First-principles data

HSE06 predicts that Cd6TiO8 (Fm-3m) has a calculated band gap of 1.67 eV.
r²SCAN+U predicts that Sr2PbMnO6 (P21/c) has a mean electron effective mass of 0.78 electron masses.
r²SCAN+U predicts that FeHf2F11 (Ibam) has a gap slope with pressure of 48.6 meV/GPa, a calculated gap slope with log volume of -3.69 eV, a calculated least direct gap slope with log volume of -3.83 eV, a log moment slope with log volume of 0.01 and a hydrostatic bulk modulus of 75.9 GPa.
r2SCAN predicts that ordered Sr0.5Ca0.5Si (Amm2) has a bulk modulus of 50 GPa.
r2SCAN gives Sr2Pd3PtGe4 (P-4m2) a resistivity times mean free path along worst axis of 47.9 ×10⁻¹⁶ Ω m².
r2SCAN gives BaCaHfZrO6 (F-43m) a volume of 14.3 Å³ per atom.
r²SCAN+rVV10 predicts that Cs2SrEuSb2 (P-4m2) has a field gradient Vzz (Cs) of -0.57 ×10²¹ V/m², a field gradient's asymmetry (Cs) of 0.52, a quadrupole coupling size (Cs) of 0.047 MHz, a highest NQR line (Cs) of 0.010 MHz, a field gradient Vzz (Sr) of 3.32 ×10²¹ V/m² and a field gradient's asymmetry (Sr) of 0.00.
r²SCAN+rVV10 gives ScIn2Se4 (R-3m) a shear modulus of 8.0 GPa, a Young's modulus of 22.2 GPa, a Poisson ratio of 0.40, a density of 5.12 g/cm³, a hydrostatic bulk modulus of 35.2 GPa and a universal anisotropy index of 13.